Calculated properties

When a free-standing (001) film of 12 cation layers cut from polar orthorhombic (Pca21) Hf0.5Zr0.5O2 (polar axis c, Hf and Zr in alternate planes, with 1 × (F⁻ added on the positive face and O replaced by F on the negative face) per 26 Å² cell) is calculated with r2SCAN+rVV10 (remark: not checked against measurements), the bulk-referenced out-of-plane strain between cation planes 1 and 2 (labeled from the face with positive bound polarization charge) is -5.5 %, the bulk-referenced out-of-plane strain between cation planes 2 and 3 (labeled from the face with positive bound polarization charge) is -0.8 %, the bulk-referenced out-of-plane strain between cation planes 3 and 4 (labeled from the face with positive bound polarization charge) is -0.6 %, the bulk-referenced out-of-plane strain between cation planes 4 and 5 (labeled from the face with positive bound polarization charge) is -0.2 %, the bulk-referenced out-of-plane strain between cation planes 5 and 6 (labeled from the face with positive bound polarization charge) is -0.1 % and the bulk-referenced out-of-plane strain between cation planes 6 and 7 (labeled from the face with positive bound polarization charge) is -0.1 %.
When a free-standing (001) film of 4 cation layers cut from tetragonal (P42/nmc) ZrO2 (indexed on a 3.6 × 3.6 × 5.2 Å cell, with 2 H2O taken up on each face per 26 Å² cell) is calculated with r2SCAN+rVV10 (remark: not checked against measurements; the film left that phase as it relaxed, and what it became depends on the search), the cation interlayer relaxation Δd_1,2 vs. bulk (counted from the surface inward, top and bottom averaged) is -2.0 % and the cation interlayer relaxation Δd_2,3 vs. bulk (counted from the surface inward, top and bottom averaged) is -2.3 %.
We ran r2SCAN+rVV10 on a free-standing (001) film of 6 cation layers cut from monoclinic (P21/c) HfO2 (with 1 HF taken up on each face per 26 Å² cell) (remark: not checked against measurements) and found that its cation interlayer relaxation Δd_1,2 vs. bulk (counted from the surface inward, top and bottom averaged) is 0.9 %, its cation interlayer relaxation Δd_2,3 vs. bulk (counted from the surface inward, top and bottom averaged) is 0.5 % and its cation interlayer relaxation Δd_3,4 vs. bulk (counted from the surface inward, top and bottom averaged) is 0.6 %.
We ran r2SCAN+rVV10 on a free-standing rock-salt (Fm-3m) MgO(110) slab with 10 cation layers (2×2 cell, with 2 HF taken up on each face per 50 Å² cell) (remark: not checked against measurements) and found that its cation interlayer relaxation Δd_1,2 vs. bulk (counted from the surface inward, top and bottom averaged) is -2.7 %, its cation interlayer relaxation Δd_2,3 vs. bulk (counted from the surface inward, top and bottom averaged) is 1.0 %, its cation interlayer relaxation Δd_3,4 vs. bulk (counted from the surface inward, top and bottom averaged) is -0.1 %, its cation interlayer relaxation Δd_4,5 vs. bulk (counted from the surface inward, top and bottom averaged) is 0.0 % and its cation interlayer relaxation Δd_5,6 vs. bulk (counted from the surface inward, top and bottom averaged) is 0.2 %.